monoclinic CBr3F3Ge (C2/m), at 2 GPa
functional: HSE06+D3
cell volume per atom: 21.5 Å³ per atom

cubic BaPbSnBiO6 (F-43m)
functional: MACE-MPA-0 (machine-learned potential)
cell volume per atom: 15.8 Å³ per atom

tetragonal Sc2ZrPd (P4/mmm)
functional: vdW-DF-cx
cell volume per atom: 20.0 Å³ per atom

orthorhombic Fe2Ir5Si (Pbam)
functional: DFT-PBEsol
remark: not the ground state
cell volume per atom: 13.2 Å³ per atom